HISS + one-dimensional multiphonon theory with HSE06 coupling run on GaN, pair made of substitutional Al on the Ga site and substitutional Fe on the Ga site, total spin moment of 5 μB in the 0 charge state and 4 μB in the -1 charge state (remark: such values missed their lab check badly, and real capture can be far faster) finished: direct nonradiative multiphonon electron capture cross section at T = 300 K, initial charge state 0 = 1.3e-18 cm²
ωB97X-D3(BJ) run on gaseous Sc(C2H5)Cp2 finished: dipole moment = 0.84 D
r2SCAN with HSE06 band edges run on rhombohedral AlLaO3 (space group R-3c), Ni interstitial (remark: a lower state may be missing; a further charge may be stable; the carriers may be the host's own; a charge may not be stable) finished: highest stable charge q = 3 e
DFT-PBEsol run on bare Si(001) slab with the (2×1) reconstruction, band of the bend of SnH bonded to three Si (2 modes per cell) at the reacting site after the step GeH4(g) → GeH3* + H* (at the two atoms of one dimer (bare Si and bare Sn)), in-plane cell area of 2.4 nm² (remark: not checked against measurements; the product may have lower forms) finished: IR intensity per cell with the field normal to the surface = 0.5 km/mol
RPBE//r2SCAN+rVV10 run on α-cristobalite SiO2(101) at a hydroxyl coverage of 4.9 nm⁻² (one OH per silanol Si), reaction O-SiHCl(OH)* + H2O → O-SiH(OH)2* + HCl (co-reactant's ligand exchange; following O-H* + SiHCl3 → O-SiHCl2* + HCl and then O-SiHCl2* + H2O → O-SiHCl(OH)* + HCl; the grafted Si is bonded to one O of the surface), in-plane supercell area of 1.63 nm² (remark: not checked against measurements) finished: reactant adsorption energy (negative if bound) = -0.38 eV, reaction energy from separated reactants to separated products = -0.01 eV, reaction energy ΔE at the best site sampled, with reactants and products at infinite separation = -0.05 eV, energy of the adsorbed products relative to the separated reactants, prior to desorption = -0.11 eV, desorption energy of the gas-phase product = 0.09 eV
DD-RSH-CAM run on YAl3N4 (space group Cm), Pd on Y's site, an ordered alloy (remark: less sure for a partly filled d or f shell) finished: trap level Et − Ev (−1/−2) = 3.40 eV, trap depth Ec − Et (−1/−2) = 0.86 eV
DFT-r2SCAN run on monoclinic HfO2, pair made of substitutional Ca on the Hf site and substitutional Ti on the Hf site, charge -2, atom: Ca with 7 O at 2.20 to 2.42 Å, part of the defect finished: Ca Bader charge q (ground state) = 1.57 e
r2SCAN+rVV10//rev-vdW-DF2 run on reaction Ir(C2H4)2(acac)* → Ir(C2H4)(acac)* + C2H4* on Ir(111) precovered with 5.6 CO per nm², 1.61 nm² cell, acac: acetylacetonate (remark: the same calculation in rev-vdW-DF2 missed its lab check on clean surfaces' barriers) finished: intrinsic activation energy of the surface step, from the adsorbed reactant = 0.66 eV, transition-state energy referenced to the vapour-phase reactant = -1.59 eV